cubic Ga$_3$Fe$_4$Si [Im$\bar{3}$m] by DFT (PBEsol) -> near-Fermi-level density of states (DOS, window half-width ≈ 0.2 eV) 0.958 states/eV per atom, spin polarization around the Fermi energy -57.46 %, largest on-site spin moment 0.406 μB
tetragonal NiAg$_8$ [I4/mmm], -1.5% biaxial strain in the (001) plane by DFT (PBEsol) -> near-Fermi-level density of states (DOS, window half-width ≈ 0.2 eV) 0.327 states/eV per atom, strain-induced change in total energy 1.789 meV/atom, mean in-plane stress (negative in compression) -1.196 GPa
hexagonal Co$_3$Rh [P$\bar{6}$m2], on the lattice of FeCo3 by DFT (PBEsol) -> near-Fermi-level density of states (DOS, window half-width ≈ 0.2 eV) 1.189 states/eV per atom, ⟨v$_F$⟩ 2.852 10⁵ m/s, spin polarization around the Fermi energy -4.34 %, largest on-site spin moment 1.633 μB
tetragonal Ir$_4$Mn$_5$ [I4/mmm], at 3 GPa by DFT (PBEsol) (remark: not the ground state; doubtful) -> near-Fermi-level density of states (DOS, window half-width ≈ 0.2 eV) 0.889 states/eV per atom, spin polarization around the Fermi energy 9.58 %, largest on-site spin moment 2.344 μB
Al2TaC2 [Immm], at 4.5 GPa by WC -> near-Fermi-level density of states (DOS, window half-width ≈ 0.2 eV) 0.408 states/eV per atom
ScHf2N3 [P-3m1] by HSE03 -> near-Fermi-level density of states (DOS, window half-width ≈ 0.2 eV) 0.215 states/eV per atom
LuNi4Ga2Al [R-3m], +1% biaxial strain in the (10-10) plane by HISS+SOC -> near-Fermi-level density of states (DOS, window half-width ≈ 0.2 eV) 0.333 states/eV per atom
monoclinic Co$_2$Y$_4$Mg$_3$ [P2/m] by DFT (LDA) -> near-Fermi-level density of states (DOS, window half-width ≈ 0.2 eV) 0.905 states/eV per atom
rhombohedral ZnAu$_2$PdY$_4$ [R$\bar{3}$m], +2% uniaxial strain along [11-20], other dimensions held by DFT (PBEsol) -> near-Fermi-level density of states (DOS, window half-width ≈ 0.2 eV) 0.611 states/eV per atom, strain-induced change in total energy 3.553 meV/atom, uniaxial stress (tension positive) 2.543 GPa
HfTe2 [P63/mmc] by DFT (LDA) -> near-Fermi-level density of states (DOS, window half-width ≈ 0.2 eV) 0.342 states/eV per atom
tetragonal Al$_4$FeSc$_2$Si$_2$ [I4/mmm] by vdW-DF-cx -> near-Fermi-level density of states (DOS, window half-width ≈ 0.2 eV) 0.457 states/eV per atom
monoclinic GaZnLa [C2/m] by rev-vdW-DF2 -> near-Fermi-level density of states (DOS, window half-width ≈ 0.2 eV) 0.545 states/eV per atom
CaCu [P63/mmc], on the lattice of SrCu by hybrid DFT (HSE06) -> near-Fermi-level density of states (DOS, window half-width ≈ 0.2 eV) 0.486 states/eV per atom
cubic titanium (Ti) [Pm$\bar{3}$n] by DFT (r2SCAN) -> near-Fermi-level density of states (DOS, window half-width ≈ 0.2 eV) 1.442 states/eV per atom, spin polarization around the Fermi energy -31.74 %, largest on-site spin moment 0.794 μB
rhombohedral As$_4$Te$_3$ [R$\bar{3}$m] by DFT (r2SCAN) -> near-Fermi-level density of states (DOS, window half-width ≈ 0.2 eV) 0.085 states/eV per atom, Voigt–Reuss–Hill shear modulus 21.87 GPa, E$_{VRH}$ 53.71 GPa, C$_{11}$ 102.9 GPa, C$_{12}$ 31.14 GPa, C$_{13}$ 24.04 GPa
hexagonal PdTiGe [P$\bar{6}$2m] by DFT (PBEsol) -> near-Fermi-level density of states (DOS, window half-width ≈ 0.2 eV) 0.539 states/eV per atom
Mg3Pt4Al [I4/mmm] by DFT (r2SCAN) -> near-Fermi-level density of states (DOS, window half-width ≈ 0.2 eV) 0.194 states/eV per atom
tetragonal Zn$_2$AuBaGe [I4mm] by DFT (PBEsol) -> near-Fermi-level density of states (DOS, window half-width ≈ 0.2 eV) 0.357 states/eV per atom, Voigt–Reuss–Hill shear modulus 31.63 GPa, E$_{VRH}$ 82.29 GPa, C$_{11}$ 117.7 GPa, C$_{12}$ 29.05 GPa, C$_{13}$ 56.21 GPa
tetragonal Al$_5$NiCu$_4$ [P4/mmm] by hybrid DFT (HSE06) -> near-Fermi-level density of states (DOS, window half-width ≈ 0.2 eV) 0.191 states/eV per atom
Hf5Ir [Cmmm], at 4 GPa by DFT (PBEsol) -> near-Fermi-level density of states (DOS, window half-width ≈ 0.2 eV) 1.222 states/eV per atom
orthorhombic Al$_2$Sr$_3$Ge$_2$ [Immm] by LAK -> near-Fermi-level density of states (DOS, window half-width ≈ 0.2 eV) 0.250 states/eV per atom
rhombohedral CrTa$_2$HfC$_3$ [R3m], on the lattice of HfTa2NbC3 by DFT (r2SCAN) -> near-Fermi-level density of states (DOS, window half-width ≈ 0.2 eV) 0.260 states/eV per atom, spin polarization around the Fermi energy 29.44 %, largest on-site spin moment 2.727 μB
monoclinic Mo$_2$La$_2$C$_3$ [C2/m], on the lattice of Y2Mo2C3 by TPSS -> near-Fermi-level density of states (DOS, window half-width ≈ 0.2 eV) 0.447 states/eV per atom
orthorhombic CuAuPtSc [Pmmm], +1.5% biaxial strain in the (001) plane by LAK -> near-Fermi-level density of states (DOS, window half-width ≈ 0.2 eV) 0.585 states/eV per atom, ⟨v$_F$⟩ 4.401 10⁵ m/s
cubic Fe$_5$Hf [F$\bar{4}$3m], -1% biaxial strain in the (001) plane by WC -> near-Fermi-level density of states (DOS, window half-width ≈ 0.2 eV) 0.993 states/eV per atom, spin polarization around the Fermi energy -26.85 %, largest on-site spin moment 2.711 μB
A15 Nb3Ge [Pm-3n], -1% biaxial strain in the (111) plane by WC (remark: doubtful: the cells may differ in a second way, such as a distortion that only some of them made, so their differences needn't come from the stated change) -> near-Fermi-level density of states (DOS, window half-width ≈ 0.2 eV) 1.308 states/eV per atom
trigonal niobium subcarbide (Nb$_2$C) [P$\bar{3}$m1], +1.2% shear strain between [1-100] and [11-20] by DFT (r2SCAN) -> near-Fermi-level density of states (DOS, window half-width ≈ 0.2 eV) 0.331 states/eV per atom, ⟨v$_F$⟩ 3.351 10⁵ m/s, strain-induced change in total energy 0.889 meV/atom, shear component of the stress tensor 1.654 GPa
cubic CoTa [Pm$\bar{3}$m] by mBEEF (remark: not the ground state) -> near-Fermi-level density of states (DOS, window half-width ≈ 0.2 eV) 0.356 states/eV per atom, ⟨v$_F$⟩ 5.039 10⁵ m/s, spin polarization around the Fermi energy 24.87 %, largest on-site spin moment 1.635 μB
orthorhombic Mo$_3$W$_2$Nb$_3$ [Immm] by mBEEF -> near-Fermi-level density of states (DOS, window half-width ≈ 0.2 eV) 0.449 states/eV per atom
VC [Cmcm] by hybrid DFT (HSE06) -> near-Fermi-level density of states (DOS, window half-width ≈ 0.2 eV) 0.323 states/eV per atom, ⟨v$_F$⟩ 6.764 10⁵ m/s
ZrWCrC [P-6m2], on the lattice of ZrTaCrC by TPSS -> near-Fermi-level density of states (DOS, window half-width ≈ 0.2 eV) 1.109 states/eV per atom
Zr4MnPdP2 [Pm] by DFT (r2SCAN) -> near-Fermi-level density of states (DOS, window half-width ≈ 0.2 eV) 0.545 states/eV per atom, spin polarization around the Fermi energy 2.87 %, largest on-site spin moment 3.157 μB